## Cu5Si2 [Cmcm], (191) surface
r²SCAN results
adsorption energy of H by r2SCAN: -0.36 eV

## CsCl-type AlRu, (110) surface, slab: large
r²SCAN results
adsorption energy of H by r2SCAN: -0.81 eV
adsorption energy of CO by r2SCAN: -2.333 eV
adsorption energy of H less that of CO by r2SCAN: 1.52 eV

## YZr4N4 [I4/m], (310) surface
r²SCAN results
adsorption energy of H by r2SCAN: -0.81 eV
adsorption energy of OH by r2SCAN: -2.13 eV
adsorption energy of H less that of OH by r2SCAN: 1.32 eV

## FeNb4Se8 [P63/mmc], (0001) surface
r²SCAN results
adsorption energy of H by r2SCAN: -0.07 eV
adsorption energy of OH by r2SCAN: -0.942 eV
adsorption energy of H less that of OH by r2SCAN: 0.87 eV

## BaNi10P6 [Pnma], (210) surface
r²SCAN results
adsorption energy of H by r2SCAN: -0.673 eV

## Cu₃Se₄Ti [P4̄3m, no. 215]
r²SCAN results
remark: −0.45 eV on another face
adsorption energy of H by r2SCAN: -0.159 eV

## B₄Rh₄Th [P4₂/nmc, no. 137], (001) surface
r²SCAN results
adsorption energy of H by r2SCAN: -0.41 eV
adsorption energy of S by r2SCAN: -1.731 eV
adsorption energy of H less that of S by r2SCAN: 1.33 eV

## TmVO3 [Pnma], (121) surface
r²SCAN results
adsorption energy of H by r2SCAN: 0.01 eV
adsorption energy of CH3 by r2SCAN: 0.18 eV
adsorption energy of H less that of CH3 by r2SCAN: -0.16 eV

## GaNbTi₂ [Cmcm, no. 63], (110) surface
r²SCAN results
adsorption energy of H by r2SCAN: -1.15 eV
adsorption energy of OH by r2SCAN: -2.175 eV
adsorption energy of H less that of OH by r2SCAN: 1.02 eV

## L12 AlNi₃, (111) surface
r²SCAN results
adsorption energy of H by r2SCAN: -0.87 eV
adsorption energy of S by r2SCAN: -2.13 eV
adsorption energy of H less that of S by r2SCAN: 1.25 eV

## Ir₂MoTi₃ [Cmmm, no. 65], (010) surface
r²SCAN results
adsorption energy of H by r2SCAN: -0.959 eV

## Ta3Co3C [Fd-3m], (111) surface
r²SCAN results
adsorption energy of H by r2SCAN: -1.134 eV

## S₄Se₄V₅ [C2/m, no. 12], (110) surface
r²SCAN results
adsorption energy of H by r2SCAN: -0.02 eV

## YNiGe2 [Cmcm], (131) surface
r²SCAN results
adsorption energy of H by r2SCAN: -0.22 eV
adsorption energy of S by r2SCAN: -1.78 eV
adsorption energy of H less that of S by r2SCAN: 1.55 eV

## Au₃Pd₅ [Cmmm, no. 65], (221) surface
r²SCAN results
adsorption energy of H by r2SCAN: -0.74 eV
adsorption energy of S by r2SCAN: -1.742 eV
adsorption energy of H less that of S by r2SCAN: 1.00 eV

## B2 FeCo [Pm-3m], (110) surface
r²SCAN results
adsorption energy of H by r2SCAN: -0.66 eV
adsorption energy of S by r2SCAN: -2.46 eV
adsorption energy of H less that of S by r2SCAN: 1.79 eV